Simulation summary

[r2SCAN molecular dynamics] non-crystalline HfO2 bearing 6.7 OH nm⁻², then with F in place of OH at 5.0 nm⁻², recoil ejection of HfF from the surface, one trajectory at a recoil energy of 26.71 eV, collective outward-normal kick to HfF including bridging ligands, 5 Hf-O and 1 F-Hf surface bonds, Hf 4.36 Å below the highest atom, 1.19 nm² cell, 0 K, departing species defined as the kicked atoms and any ligands hanging on them, excluding any that split off (remark: may be off, as the trajectory didn't conserve energy well; a learned potential made the glass): rise of the departing fragment at a time of 94.3 fs = 3.53 Å, rise of the departing fragment at a time of 112.3 fs = 4.00 Å, rise of the departing fragment at a time of 136.3 fs = 4.53 Å, rise of the departing fragment at a time of 157.3 fs = 5.00 Å, rise of the departing fragment at a time of 181.3 fs = 5.51 Å, rise of the departing fragment at a time of 211.3 fs = 6.02 Å